* RhLiGeO4 (No. 74): DFT-HSE06 theoretical min. direct gap 3.81 eV, theoretical Eg^SOC 3.67 eV
* CeFrSe2 (No. 166): DFT-HSE06 theoretical min. direct gap 2.99 eV
* Cs6ZnBr8 (R-3): DFT-HSE06 theoretical min. direct gap 4.82 eV, theoretical Eg^SOC 4.58 eV, theoretical min. direct gap (incl. SOC) 4.63 eV
* Th3Bi4 (I-43d): DFT-HSE06 theoretical min. direct gap 0.56 eV, theoretical Eg^SOC 0.00 eV
* In4Br7 (No. 15): DFT-HSE06 theoretical min. direct gap 2.87 eV, theoretical Eg^SOC 2.81 eV
* Tl3La2DySe6 (C2/m): DFT-HSE06 (remark: 4f levels left out) theoretical min. direct gap 2.32 eV, theoretical Eg^SOC 1.85 eV, theoretical min. direct gap (incl. SOC) 2.22 eV
* Tl2GeO3 (No. 36): DFT-HSE06 theoretical min. direct gap 3.57 eV, theoretical Eg^SOC 3.15 eV, theoretical min. direct gap (incl. SOC) 3.44 eV
* (NH4)2SrFe(CN)6 (No. 14): DFT-HSE06 theoretical min. direct gap 5.96 eV, theoretical Eg^SOC 5.90 eV
* W2Ag2O7 (No. 12): DFT-HSE06 theoretical min. direct gap 3.38 eV, theoretical Eg^SOC 3.14 eV, theoretical min. direct gap (incl. SOC) 3.29 eV
* Nb2CuLiO6 (No. 146): DFT-HSE06 theoretical min. direct gap 2.42 eV, theoretical Eg^SOC 2.35 eV
* Pb2Rb3Br3Cl4 (No. 44): DFT-HSE06 theoretical min. direct gap 3.08 eV, theoretical Eg^SOC 2.17 eV, theoretical min. direct gap (incl. SOC) 2.18 eV
* TlHg2MoF6 (Immm): r2SCAN+U theoretical min. direct gap 1.38 eV, theoretical Eg^SOC 1.28 eV
* SnMgAg2Te4 (No. 82): GW (G0W0 from r2SCAN) theoretical min. direct gap 1.19 eV, QP renormalization factor Z_VBM 0.74, Z factor at the conduction band edge 0.76, theoretical Eg^SOC 1.01 eV, theoretical min. direct gap (incl. SOC) 1.01 eV
* C14H12ClIN2O3 (No. 2): DFT-HSE06 theoretical min. direct gap 4.07 eV, theoretical Eg^SOC 3.98 eV, theoretical min. direct gap (incl. SOC) 4.05 eV
* InAsO4 (No. 63): DFT-HSE06 theoretical min. direct gap 3.67 eV, theoretical Eg^SOC 3.49 eV
* Sn2SeS3 (No. 166): DFT-HSE06 theoretical min. direct gap 1.63 eV, theoretical Eg^SOC 1.53 eV, theoretical min. direct gap (incl. SOC) 1.53 eV